Calculated properties

Q: What does r2SCAN+U with the gap of HSE06, with independent particles give for NiTeO3 (Pnma) (gap: HSE06, wavelength: 241, period: 100, width: 30, height: 150)?
A: The film refractive index at 241 nm is 3.04 and the k (film, λ = 241 nm) is 0.47.